With r2SCAN, we obtain for Pt–vacancy pair on the Al sublattice in AlPt (P213, #198) (remark: not checked against measurements) a migration volume of 4.7 Å3, a Vineyard prefactor of 5.1 THz and a magnitude of the imaginary frequency at the saddle point of 2.8 THz.

Calculations on Al on Ca's site paired with one Ca vacancy in Al2Ca (Fd-3m) with r2SCAN (remark: not checked against measurements) yield a migration volume of 5.1 Å3, a Vineyard prefactor of 1.6 THz and a magnitude of the imaginary frequency at the saddle point of 2.1 THz.

With r2SCAN, we obtain for W–vacancy pair on the Al sublattice in WAl5 (P6322, #182) (remark: not checked against measurements; a lower path may exist) a saddle-point volume minus initial-state volume for a basal-plane jump of 2.5 Å3, an effective attempt frequency from the Vineyard formula, within the basal plane of 5.0 THz and an unstable-mode frequency (magnitude) at the saddle point for a jump in the ab plane of 1.5 THz.

Calculations on Al–vacancy pair on the Mo sublattice in AlMo3 (Pm-3n, #223) with r2SCAN (remark: not checked against measurements) yield a migration volume of 3.2 Å3, a Vineyard prefactor of 150 THz and a magnitude of the imaginary frequency at the saddle point of 4.0 THz.

Calculations on Al on Os's site paired with one Os vacancy in OsAl (Pm-3m) with r2SCAN (remark: not checked against measurements; uses lower magnetic states in which it wasn't relaxed) yield a migration volume of 2.4 Å3, a Vineyard prefactor of 25 THz and a magnitude of the imaginary frequency at the saddle point of 2.7 THz.

With r2SCAN, we obtain for Si–vacancy pair on the Pd sublattice in palladium monosilicide (Pnma, #62) (remark: not checked against measurements; a lower path may exist) an a-axis migration volume of 5.4 Å3, a Vineyard prefactor for migration along a of 42 THz and a modulus of the transition state's imaginary vibrational frequency for the jump along the a axis of 2.9 THz.

With r2SCAN, we obtain for a native Si interstitial in yttrium monosilicide (Cmcm, #63) (remark: not checked against measurements; a lower path may exist) a migration volume along c of 4.4 Å3, an attempt frequency ν* along the c axis (Vineyard) of 6.5 THz and an unstable-mode frequency (magnitude) at the saddle point for diffusion along [001] of 3.2 THz.

With r2SCAN, we obtain for a Si vacancy in niobium disilicide (P6222, #180) (remark: not checked against measurements) a saddle-point volume minus initial-state volume for a basal-plane jump of 2.2 Å3, an effective attempt frequency from the Vineyard formula, within the basal plane of 3.9 THz and an unstable-mode frequency (magnitude) at the saddle point for a jump in the ab plane of 2.3 THz.